Calculated properties

| Compound | Symmetry | System | Method | Remark | Result |
|---|---|---|---|---|---|
| monoclinic Ga$_{2}$O$_{3}$ | - | (V$_\text{Ga}$–N$_\text{O}$) defect complex, mean bond lengths 1.84 Å to the 4 O neighbours of the Ga site and 1.87 Å to the 3 Ga neighbours of the O site, net magnetization 1 μB at charge -1 and 0 μB at charge -2, metastable configuration of charge -1 | HSE06 hybrid DFT | one charge is never the lowest (negative U); the host also self-traps holes; such barriers missed their lab check, and real ones can be far lower | Marcus hole-capture barrier, q = -2 0.06 eV |
| wurtzite AlN | P6$_{3}$mc, #186 | P$_\text{N}$ defect, net spin moment: 0 μB for charge +4, 1 μB for charge +3 | HSE06 hybrid DFT | it has rearranged away from the named sites; the same atoms are lower as another defect; a lower electronic state was found; an unsure charge correction; one vibration describes it poorly; such barriers missed their lab check, and real ones can be far lower | Marcus-theory energy barrier to electron capture, initial charge +4 1.59 eV; classical hole capture barrier at charge +3 from the configuration coordinate diagram 0.66 eV; Marcus hole-capture barrier, q = +3 0.45 eV |
| wurtzite GaN | P63mc | Al on Ga's site next to a vacancy of Ga, net spin 2 μB at charge -1 and 1 μB at charge -2 | r2SCAN meta-GGA | such barriers missed their lab check, and real ones can be far lower | Marcus hole-capture barrier, q = -2 0.68 eV |
| alpha-Al$_{2}$O$_{3}$ | R$\bar{3}$c, #167 | C$_\text{Al}$ defect, net spin moment: 2 μB for charge +3, 1 μB for charge +2 | r2SCAN meta-GGA | one charge would lose its carrier to a band; from an extrapolated curve; such barriers missed their lab check, and real ones can be far lower | Marcus hole-capture barrier, q = +2 0.38 eV |